DFT results

1. SrTi2HfO6 (P4/mmm): LDA density of states within about 0.2 eV of the Fermi energy 0.452 states/eV per atom
2. monoclinic Bi2O3: PBEsol electron effective mass m* 0.99 mₑ
3. W2MoSi6 (C222, #21): PBE (remark: without LO-TO splitting) highest-frequency Γ mode without LO–TO splitting 412 1/cm
4. WMo (Cmmm, #65), +4.5% biaxial strain in the (010) plane: PBE mean atomic volume 16.8 Å³ per atom
5. YSc4N5 (C2/m, #12), -4.5% biaxial strain in the (010) plane, other dimensions held: PBE average nearest-neighbor distance 2.167 Å, minimum first-shell distance around Y 2.262 Å, d_max from Y to its first coordination shell 2.309 Å
6. Pt2Ni2GeSi3 (Pm, #6): PW91 density of states within about 0.2 eV of the Fermi energy 0.338 states/eV per atom
7. InGaPAs (R3m), +1.5% uniaxial strain along [11-20]: PBE c 20.23 Å, ρ 4.768 g/cc, average nearest-neighbor distance 2.461 Å, minimum first-shell distance around In 2.557 Å, d_max from In to its first coordination shell 2.673 Å, average transverse strain -0.363 %
8. zincite (ZnO), +1.5% biaxial strain in the (0001) plane: PBEsol strain energy 2.841 meV atom⁻¹, average in-plane stress (tensile positive) 3.148 GPa
9. B1 LaSb, +1.5% biaxial strain in the (001) plane: PBE (remark: without LO-TO splitting) highest-frequency Γ mode without LO–TO splitting 123 1/cm
10. Mo3Nb3CN5 (P4mm, #99): rev-vdW-DF2 density of states within about 0.4 eV of the Fermi energy 0.448 states/eV per atom
11. GaSnP2 (R-3m), at 7.5 GPa: PBEsol calculated band-gap energy 0.00 eV
12. MnPt3 (P4/mmm, #123): PBE (remark: not the ground state) density of states within about 0.4 eV of the Fermi energy 0.897 states/eV per atom, largest local spin magnetic moment μ_spin 3.776 μ_B [observed: MnPt3 (Cu3Au type, Pm-3m): ordered moment = 3.6 μB (for Mn, 77 K, neutron diffraction and magnetization)]
13. In3Bi (Fm-3m, #225), on the lattice of Li3Bi: PET-OMat-S (machine-learned potential) C11 243.6 GPa, C12 255.5 GPa, C44 57.89 GPa
14. W2TiVO8 (Immm): PET-OMat-S (machine-learned potential) (remark: not the ground state; doubtful: it relaxed to a cell whose proportions differ from the given one's by over 8%) K0 206 GPa
15. beta′-TaRu, +2% biaxial strain in the (001) plane, other dimensions held: PBEsol density of states within about 0.2 eV of the Fermi energy 1.072 states/eV per atom, average electron speed at the Fermi level 4.454 10⁵ m/s
16. Ge3Si3N8 (Pm, #6): PET-OMat-S (machine-learned potential) ΔEf -0.60 eV atom⁻¹